Computed values

Task: estimate the transition-state theory on optB88-vdW//r2SCAN+rVV10 (no better than guessing on published processes) result for the initial uptake of SiCl4 with no inhibitor on bare Si0.5Ge0.5(100), with buckled dimers (p(2×2)) versus amorphous SiO2 with 4.1 OH per nm² (precursor at 10 Pa) (remark: r2SCAN+rVV10 missed its lab check on sticking probabilities; first steps on ideal surfaces, not a film's selectivity; one patch of a glass that a learned potential made; the reference surface relaxed to a lower form; the slab has a lower form; this approach missed its lab check on selectivity; uptake on bare SiGe is rough).
Answer: log10 of the uptake rate on bare SiGe over that on SiO2 (500 °C) 3.8